First-principles data

Calculations on palladium diselenide (Pnnm) with r²SCAN yield a real permittivity ε′ at 633 nm of -2.1 and an Im(ε) at 633 nm of 15.